Computed values

We ran LDA (VWN) on Ni3Pb2 (R-3m) and found that its computed electronic band gap is 0.00 eV.
When WSiC2 (P63mc) (+3% strain along the [11-20] axis, no transverse cell relaxation) is calculated with optB88-vdW, the computed electronic band gap is 0.00 eV.